{"formula": "a single Cu adatom at a B step (with a triangular microfacet), with Al in every second site of its edge, of Cu(111)", "xc": "transition-state theory on r2SCAN+rVV10", "remark": "this method missed its lab check on barriers; the added element's arrangement is assumed; the prefactor is assumed, and may be tenfold off", "per-path rate constant for interlayer exchange down the step at 25 °C [s⁻¹]": 3.9e+10, "per-path rate constant for interlayer exchange down the step at 100 °C [s⁻¹]": 8.6e+10}
{"formula": "single Ru adatom at an Cu-decorated B step of Ru(0001) (triangular microfacet, Cu in every third edge site)", "xc": "transition-state theory on RPBE with PBEsol's prefactor", "remark": "the same calculation in r2SCAN+rVV10 missed its lab check on barriers; functionals disagree on its spin; the added element's arrangement is assumed; the prefactor is assumed, and may be tenfold off", "per-path rate constant for interlayer exchange down the step at 25 °C [s⁻¹]": 9.9e+07, "per-path rate constant for interlayer exchange down the step at 100 °C [s⁻¹]": 8e+08, "per-path rate constant for interlayer exchange down the step at 250 °C [s⁻¹]": 8.8e+09, "per-path rate constant for interlayer exchange down the step at 400 °C [s⁻¹]": 3.3e+10}
{"formula": "one Cu adatom at the A step of Rh(111), the step with a square microfacet", "xc": "transition-state theory on r2SCAN+rVV10 with PBEsol's prefactor", "remark": "this method missed its lab check on barriers; the slab's magnetism may be an artefact; the prefactor is assumed, and may be tenfold off", "per-path rate constant for interlayer exchange down the step at 25 °C [s⁻¹]": 0.21, "per-path rate constant for interlayer exchange down the step at 100 °C [s⁻¹]": 87, "per-path rate constant for interlayer exchange down the step at 250 °C [s⁻¹]": 81000, "per-path rate constant for interlayer exchange down the step at 400 °C [s⁻¹]": 3.6e+06}
{"formula": "lone Rh adatom at a step of Ta(110) whose edge runs along a close-packed row", "xc": "transition-state theory on r2SCAN+rVV10 with PBEsol's prefactor", "remark": "this method missed its lab check on barriers; the program warned about an electronic state; the slab's magnetism may be an artefact; the prefactor is assumed, and may be tenfold off", "per-path rate constant for interlayer exchange down the step at 25 °C [s⁻¹]": 0.00072, "per-path rate constant for interlayer exchange down the step at 100 °C [s⁻¹]": 0.87, "per-path rate constant for interlayer exchange down the step at 250 °C [s⁻¹]": 2800, "per-path rate constant for interlayer exchange down the step at 400 °C [s⁻¹]": 250000}
{"formula": "a single Ir adatom at a B step (with a triangular microfacet), with Sn in every second site of its edge, of Ir(111)", "xc": "transition-state theory on RPBE with r2SCAN+rVV10's prefactor", "remark": "the same calculation in r2SCAN+rVV10 missed its lab check on barriers; the adatom is metastable, as it's lower once it enters or rearranges the surface; the added element's arrangement is assumed; the prefactor is assumed, and may be tenfold off", "per-path rate constant for interlayer exchange down the step at 25 °C [s⁻¹]": 3.1e+07, "per-path rate constant for interlayer exchange down the step at 100 °C [s⁻¹]": 2.9e+08, "per-path rate constant for interlayer exchange down the step at 250 °C [s⁻¹]": 3.7e+09, "per-path rate constant for interlayer exchange down the step at 400 °C [s⁻¹]": 1.5e+10}
{"formula": "a single Ag adatom at a B step (with a triangular microfacet) of Co(0001)", "xc": "transition-state theory on RPBE", "remark": "the same calculation in r2SCAN+rVV10 missed its lab check on barriers; the prefactor is assumed, and may be tenfold off", "per-path rate constant for interlayer exchange down the step at 25 °C [s⁻¹]": 0.47, "per-path rate constant for interlayer exchange down the step at 100 °C [s⁻¹]": 140, "per-path rate constant for interlayer exchange down the step at 250 °C [s⁻¹]": 89000, "per-path rate constant for interlayer exchange down the step at 400 °C [s⁻¹]": 3.2e+06}
{"formula": "one Cu adatom at the A step of Ni(111), the step with a square microfacet", "xc": "transition-state theory on RPBE", "remark": "the same calculation in r2SCAN+rVV10 missed its lab check on barriers; the prefactor is assumed, and may be tenfold off", "per-path rate constant for interlayer exchange down the step at 25 °C [s⁻¹]": 48, "per-path rate constant for interlayer exchange down the step at 100 °C [s⁻¹]": 6400, "per-path rate constant for interlayer exchange down the step at 250 °C [s⁻¹]": 1.7e+06, "per-path rate constant for interlayer exchange down the step at 400 °C [s⁻¹]": 3.6e+07}